First-principles data

PtB in P63/mmc by r²SCAN → magnetic moment 0.00 μB/atom
Li2TcI6 in R-3 by r2SCAN+rVV10 → magnetic moment 0.00 μB/atom